Task: estimate the DFT-PBE result for palladium incorporated on the cobalt sublattice (Pd_Co) in rhombohedral Al4AgCo (R-3m, #166) (substituted fraction x = 1/4).
Answer: a 4.165 Å, lattice parameter c 20.78 Å, average nearest-neighbor distance at the 8-coordinate dopant site 2.574 Å and relative change in mean atomic volume 1.755 %

Task: estimate the DFT-PBE result for orthorhombic Al2InPAs2(100) surface (Imm2, #44) (slab thickness = 4.1 Å).
Answer: electron affinity 3.65 eV

Q: What does MACE-MPA-0 (machine-learned potential) give for sulfur incorporated on the iodine sublattice (S_I) (site 3 of 4) in trigonal InAgI4 (P-3m1, #164) (substituted fraction x = 1/24) (remark: doubtful: it includes the strain energy of another functional's geometry)?
A: The substitutional energy is 0.04 eV.

Q: What does GFN1-xTB (tight binding) give for 1T-PtSe2?
A: The density of states N(E) averaged over approximately EF ± 0.4 eV is 0.335 states/eV per atom.

Q: What does MS2 give for rutile GeO2(001) surface (slab thickness = 8.7 Å) (remark: doubtful: it includes the strain energy of another functional's geometry)?
A: The surface energy γ is 2.28 J m⁻².

Q: What does rev-vdW-DF2 give for a freestanding sheet of monoclinic PtZrS2Te2 (Pm, #6) (1L)?
A: The calculated energy gap is 0.00 eV.

Q: What does DFT-PBEsol give for the (001) surface of rock-salt NaBr (Fm-3m) (11.8 Å film)?
A: The average nearest-neighbor distance is 2.937 Å, the slab thickness d between the centres of the outermost atoms is 9.004 Å and the shortest interatomic distance d_min is 2.905 Å.

Task: estimate the DFT-PBEsol result for hexagonal CuCo(11-20) surface (P-6m2, #187) (slab thickness = 6.1 Å).
Answer: average nearest-neighbor distance 2.359 Å, slab thickness d between the centres of the outermost atoms 4.915 Å and shortest interatomic distance d_min 2.286 Å

As measured, In (I4/mmm) has a mean surface energy of 0.6 J/m².
Task: estimate the DFT-PBE result for rhombohedral In(10-11) surface (R-3m, #166) (slab thickness = 8.6 Å).
Answer: surface energy γ 0.28 J m⁻²

Task: estimate the DFT-r2SCAN result for a neutral missing molybdenum atom (v_Mo) in hexagonal MoHfN2 (P-6m2, #187) (supercell size: 32 atoms).
Answer: density of states N(E) averaged over approximately EF ± 0.4 eV 0.433 states/eV per atom

Task: estimate the PBE+D3(BJ) result for a sheet of 4H-PbI2 (P63mc) (1 layer).
Answer: electron affinity 3.74 eV

Q: What does DFT-PBE give for Pd(110) surface (slab thickness = 7.0 Å)?
A: The average nearest-neighbor distance is 2.705 Å, the slab thickness d between the centres of the outermost atoms is 5.388 Å and the shortest interatomic distance d_min is 2.694 Å.

Task: estimate the DFT-PBE result for Zr2VW3Si3 (Amm2) (remark: doubtful: it includes the strain energy of another functional's geometry).
Answer: ΔEf -0.42 eV/atom

Task: estimate the PET-OMAD-S (machine-learned potential) result for the (100) surface of PtCuAl4 (I422) (9.1 Å film).
Answer: surface energy γ 1.47 J m⁻²

Task: estimate the DFT-PBEsol result for tetragonal CdSiBi2(110) surface (I-42d, #122) (slab thickness = 11.5 Å).
Answer: electron affinity 4.16 eV

Task: estimate the MACE-MPA-0 (machine-learned potential) result for cubic LaPbBaPO6 (F-43m, #216).
Answer: highest phonon frequency at q = 0 for the cell used in the calculation 696.7 cm⁻¹